DFT results

crystal, case, theory, remark, result
densified amorphous SiO2, "one NH3 molecule, at one cell's lowest site, centred 2.07 Å from the nearest atom of the undisturbed glass, closest contact H to O 1.91 Å, at rest", r2SCAN+rVV10, the glass is a bond-switching model, atoms-in-molecules (AIM) net molecular charge 0.05 e; longest molecular bond length 1.032 Å; greatest distance moved by any atom of the glass 0.60 Å; host strain energy 1.78 eV
Si27C18O45H54 model of organosilicate glass (SiCOH) with a methyl-to-silicon ratio of 2:3, "one Cl2 molecule, saddle point at a single cell's diffusion bottleneck, whose center is 1.96 Å from the closest atom of the guest-free glass, closest contact d(Cl–H) = 2.62 Å", r2SCAN+rVV10, "the glass is a bond-switching model; for the intact gas, which may also react with the glass; a lower path may be missing", atoms-in-molecules (AIM) net molecular charge -0.01 e; separation of the bonded atoms in the molecule 1.979 Å; greatest distance moved by any atom of the glass 1.64 Å; host strain energy 0.36 eV